Calculated properties

With PBE, we obtain for the (100) surface of rutile SnO2 (P42/mnm) (9.7 Å film) a mean distance to the nearest neighbour of 2.055 Å, a distance between the film's outermost nuclei of 9.397 Å and a shortest distance between two atoms of 2.026 Å.
With PBEsol, we obtain for the (111) face of cuprite-type silver(I) oxide (10.9 Å film) a mean distance to the nearest neighbour of 2.041 Å, a distance between the film's outermost nuclei of 9.499 Å and a shortest distance between two atoms of 2.013 Å.
With PBEsol, we obtain for the (110) face of RuRh2Co2 (#139) (3.7 Å film) a mean distance to the nearest neighbour of 2.369 Å, a distance between the film's outermost nuclei of 1.820 Å and a shortest distance between two atoms of 2.257 Å.
Calculations on a thin film exposing the (010) face of FeB4 (iron tetraboride) (about 8 Å thick, with C for the outermost B) with PBEsol (remark: doubtful) yield a mean distance to the nearest neighbour of 1.688 Å, a height between the outermost atoms of 6.942 Å and a distance from a replaced site to the nearest atom of the rest of the film of 1.499 Å.
Calculations on a two-dimensional crystal of 3R-tantalum(IV) sulfide (5 layers) with PBE+D3(BJ) yield a mean distance to the nearest neighbour of 2.469 Å, a height between the outermost atoms of 27.03 Å and a mean spacing of the layers of 5.970 Å.
With PBE, we obtain for the (100) face of KLaTi2O6 (#121) (5.5 Å film) a mean distance to the nearest neighbour of 1.988 Å, a distance between the film's outermost nuclei of 4.628 Å and a shortest distance between two atoms of 1.781 Å.
Calculations on the (11-20) surface of Ge2SiC (R3m) (5.3 Å film) with LDA yield a mean distance to the nearest neighbour of 1.999 Å, a distance between the film's outermost nuclei of 4.532 Å and a shortest distance between two atoms of 1.518 Å.
With r2SCAN, we obtain for the (110) face of B2 ScRh (9.0 Å film) a mean distance to the nearest neighbour of 2.712 Å, a distance between the film's outermost nuclei of 6.879 Å and a shortest distance between two atoms of 2.643 Å.
Calculations on a (001) film of ThN (about 13 Å thick, with Hf for the outermost Th) with PBEsol yield a mean distance to the nearest neighbour of 2.288 Å, a height between the outermost atoms of 9.784 Å and a distance from a replaced site to the nearest atom of the rest of the film of 2.052 Å.
With PBEsol, we obtain for the (11-20) face of TaSiC2 (#160) (8.0 Å film) a mean distance to the nearest neighbour of 1.905 Å, a distance between the film's outermost nuclei of 6.543 Å and a shortest distance between two atoms of 1.812 Å.
Calculations on the (100) face of CaNi2As2 (#139) (4.1 Å film) with PBE yield a mean distance to the nearest neighbour of 2.398 Å, a distance between the film's outermost nuclei of 3.125 Å and a shortest distance between two atoms of 2.295 Å.
Calculations on the (010) face of Ta2TiVC4 (#12) (7.7 Å film) with PBEsol yield a mean distance to the nearest neighbour of 2.068 Å, a distance between the film's outermost nuclei of 6.190 Å and a shortest distance between two atoms of 1.945 Å.
Calculations on the (010) surface of orthorhombic ZnSb (Pbca) (7.8 Å film) with PBE yield a mean distance to the nearest neighbour of 2.659 Å, a distance between the film's outermost nuclei of 5.884 Å and a shortest distance between two atoms of 2.605 Å.
With PBEsol, we obtain for the (101) face of tetragonal thallium indium diselenide (#140) (10.4 Å film) a mean distance to the nearest neighbour of 2.697 Å, a distance between the film's outermost nuclei of 8.600 Å and a shortest distance between two atoms of 2.443 Å.
Calculations on a thin film exposing the (111) face of Nb (niobium metal) (about 8 Å thick, with Mo for the outermost Nb) with PBEsol yield a mean distance to the nearest neighbour of 2.629 Å, a height between the outermost atoms of 6.720 Å and a distance from a replaced site to the nearest atom of the rest of the film of 2.469 Å.
Calculations on the (11-20) face of PbSi9 (#160) (4.0 Å film) with PBE yield a mean distance to the nearest neighbour of 2.365 Å, a distance between the film's outermost nuclei of 3.626 Å and a shortest distance between two atoms of 2.278 Å.